First-principles data

PBEsol ΔSCF on r²SCAN+rVV10 geometries gives a surface Mo atom (bonded to 10 Mo, and to O of the adsorbate; 0.1 Å above the adsorbate-free surface's top heavy atom; one of 3 alike) beside intact adsorbed acetic acid on adsorbate-free Mo(110) (adsorption density 0.89 nm⁻²) a Mo 3d5/2 BE (vs. EF, one-point calibration to experiment) of 227.84 eV and a Mo 3d5/2 core-level shift with respect to the substrate line of -0.05 eV.